DFT results

Task: estimate the RPBE result for Ni at the Σ3 (111)[1-10] STGB in bcc W (solute coverage of 1.44 nm⁻²) (remark: the same calculation in r2SCAN missed its lab check).
Answer: segregation energy at the most favorable segregation site, referenced to the lowest-energy bulk W site (negative means segregation is favorable) -1.70 eV